Computed values

aminated (001) facet of monoclinic HfO₂ with bridge sites occupied by NH₂ at 3.8 groups/nm² and OH at 3.8 groups/nm², reaction Mo(CO)6 → MoC6O6* (in which its C bonds to the surface's O), supercell area of 1.06 nm²
functional: r²SCAN+rVV10
remark: the slab has a lower form
dTS(C–O) of the bond formed in the reaction: 1.84 Å
lower bound for the imaginary normal-mode frequency of the first-order saddle point: 252 cm⁻¹

disordered RuO₂ layer on Ru(0001), with 3.8 OH per nm² (a model of ruthenium's native oxide), reaction Ru(chd)(CO)3 → RuC9H8O3* (in which its C bonds to the surface's O; Ru(chd)(CO)3 = tricarbonyl(1,3-cyclohexadiene)ruthenium), supercell area of 1.57 nm²
functional: r²SCAN+rVV10
remark: one patch of a glass that a learned potential made
dTS(C–O) of the bond formed in the reaction: 2.56 Å
lower bound for the imaginary normal-mode frequency of the first-order saddle point: 46 cm⁻¹